We ran PBE on Ti on 2-plane Si on GaP(110) and found that its electron barrier height is 1.49 eV, its log10 of the density of states at midgap is 13.77 per eV and cm² and its interfacial separation energy is 2.60 J m⁻².